First-principles data

r²SCAN+rVV10//rev-vdW-DF2 predicts that an Al(CH3) adlayer on the Al/Cu-terminated (001) surface of η2-CuAl (axis setting b < c < a) (lateral cell area: 1.23 nm²) (remark: not checked against measurements; the surface itself rearranges; at best metastable in rev-vdW-DF2) has an average formation energy per adsorbed species at 11.4 per square nanometre, referred to solid aluminum and the gases CH4 and H2 of 0.69 eV.
optB88-vdW//rev-vdW-DF2 gives D0₂₃-ZrAl3(110) (Al-terminated) with an adlayer of C atoms (lateral cell area: 1.47 nm²) (remark: not checked against measurements) an E_f per adsorbate at 0.7 nm⁻² (average, referenced to CH4(g) and H2(g)) of 1.85 eV.
optB88-vdW//rev-vdW-DF2 predicts that CH3C adlayer on Al-terminated NiAl(100) (lateral cell area: 1.0 nm²) (remark: not checked against measurements; the surface itself rearranges) has an E_f per adsorbate at 9.0 nm⁻² (average, referenced to CH4(g) and H2(g)) of 2.05 eV.
optB88-vdW//rev-vdW-DF2 gives a C5H4C2H5 adsorbate layer on the iridium (100) surface (lateral cell area: 1.19 nm²) (remark: not checked against measurements) an E_f per adsorbate at 0.8 nm⁻² (average, referenced to CH4(g) and H2(g)) of 3.99 eV, an E_f per adsorbate at 1.7 nm⁻² (average, referenced to CH4(g) and H2(g)) of 4.04 eV, an E_f per adsorbate at 2.5 nm⁻² (average, referenced to CH4(g) and H2(g)) of 4.22 eV and an E_f per adsorbate at 3.4 nm⁻² (average, referenced to CH4(g) and H2(g)) of 4.55 eV.
r²SCAN+rVV10//rev-vdW-DF2 predicts that an adlayer of RuCp on Al/Ru-terminated RuAl(110) (lateral cell area: 1.01 nm²) (remark: not checked against measurements; the slab's lower magnetic state isn't used) has an average formation energy per adsorbed species at 1.0 per square nanometre, referred to solid ruthenium and the gases CH4 and H2 of 5.46 eV, an average formation energy per adsorbed species at 2.0 per square nanometre, referred to solid ruthenium and the gases CH4 and H2 of 5.51 eV, an average formation energy per adsorbed species at 3.0 per square nanometre, referred to solid ruthenium and the gases CH4 and H2 of 5.61 eV and an average formation energy per adsorbed species at 3.9 per square nanometre, referred to solid ruthenium and the gases CH4 and H2 of 5.58 eV.
RPBE//rev-vdW-DF2 predicts that OH/θ-CuAl2(101) (Al/Cu-terminated) (lateral cell area: 1.41 nm²) (remark: not checked against measurements; the surface itself rearranges; at best metastable in rev-vdW-DF2; lies above a mixture of thinner and denser layers in rev-vdW-DF2; may be far too high, as forms that rebuild the surface were set aside) has an E_f per adsorbate at 10.7 nm⁻² (average, referenced to H2O(g) and H2(g)) of -0.81 eV and an E_f per adsorbate at 11.4 nm⁻² (average, referenced to H2O(g) and H2(g)) of -0.78 eV.
optB88-vdW//rev-vdW-DF2 predicts that SiF overlayer on Rh(100) (lateral cell area: 1.16 nm²) (remark: lies above a mixture of thinner and denser layers in rev-vdW-DF2) has an integral formation energy per adsorbate at 2.6 nm⁻² coverage, vs. HF(g), SiH4(g) and H2(g) of -3.79 eV.
rev-vdW-DF2 gives atomic Cl adlayer on Al-terminated Ni2Al3(10-11) (lateral cell area: 1.21 nm²) (remark: not checked against measurements) an average formation energy per adsorbate at a coverage of 0.8 nm⁻², relative to gas-phase Cl2 of -2.93 eV, an average formation energy per adsorbate at a coverage of 4.1 nm⁻², relative to gas-phase Cl2 of -2.78 eV, an average formation energy per adsorbate at a coverage of 5.8 nm⁻², relative to gas-phase Cl2 of -2.64 eV, an average formation energy per adsorbate at a coverage of 8.3 nm⁻², relative to gas-phase Cl2 of -2.48 eV, an average formation energy per adsorbate at a coverage of 9.9 nm⁻², relative to gas-phase Cl2 of -2.38 eV and an average formation energy per adsorbate at a coverage of 10.8 nm⁻², relative to gas-phase Cl2 of -2.27 eV.
optB88-vdW//rev-vdW-DF2 gives an adlayer of Cp on Mo/Si-terminated tetragonal MoSi2(110) (lateral cell area: 1.61 nm²) (remark: not checked against measurements) an E_f per adsorbate at 4.3 nm⁻² (average, referenced to CH4(g) and H2(g)) of 5.45 eV.
r²SCAN+rVV10//rev-vdW-DF2 gives SiF on Ti5Si3(0001) with mixed Si/Ti termination (lateral cell area: 1.44 nm²) (remark: not checked against measurements; run without spin, with rev-vdW-DF2's change with spin added) an integral formation energy per adsorbate at 9.7 nm⁻² coverage, vs. HF(g), SiH4(g) and H2(g) of -1.57 eV, an integral formation energy per adsorbate at 12.5 nm⁻² coverage, vs. HF(g), SiH4(g) and H2(g) of -1.47 eV, an integral formation energy per adsorbate at 13.2 nm⁻² coverage, vs. HF(g), SiH4(g) and H2(g) of -1.45 eV and an integral formation energy per adsorbate at 14.6 nm⁻² coverage, vs. HF(g), SiH4(g) and H2(g) of -1.35 eV.